Q: What does DFT (r2SCAN) give for La₂CuSiN₄ (P2₁/m, #11)?
A: The density is 5.50 g/cm³, the energy above competing phases is 259 meV/atom, the cohesive energy is 5.44 eV/atom and the states at Fermi level is 0.23 per eV per atom.